- Al₂InB₅N₈ (P3m1): r2SCAN+D3(BJ) (remark: doubtful) heat of formation -0.31 eV/atom